Sn3Ge3S3TeSe2 in Cm; CAM-B3LYP (remark: doubtful: it includes the strain energy of another functional's geometry); ΔH_mix relative to SnGeSTe (R3m) and SnGeSSe (R3m) -1.357 meV atom⁻¹